At the DFT-PBEsol level, neutral Be(Si) in Be4NiSi [F-43m, No. 216] (24-atom cell, μi = μi(pure element)) shows a formation energy E_f of -0.86 eV.
At the DFT (LDA) level, neutral P(i) in SnP3 [R-3m, No. 166] (phosphorus-rich, 32 atoms/cell) shows a formation energy E_f of 2.03 eV.